Computed values

[DFT (r2SCAN)] SiGeP2O [No. 4], +1% biaxial strain in the (010) plane: longest Ge–X distance (X = first-shell neighbor) = 1.829 angstrom, out-of-plane strain ε_⊥ for the (010) orientation = -0.112 %